Calculated properties

The neutral V(Al) defect (next to 6 Al and 6 Cu) in Ag2 Al3 Cu2 [No. 160] (28-atom cell) was studied in r2SCAN+SOC, where its density of states within about 0.4 eV of the Fermi level equals 0.291 states/eV per atom.